LDA predicts that a neutral C interstitial defect in tetragonal Hf-In compound HfIn₂ [P4/mmm, #123] (Hf-rich environment, 24 atoms per supercell) (remark: doubtful: it includes the strain energy of another functional's geometry) has a formation energy of -0.4 eV.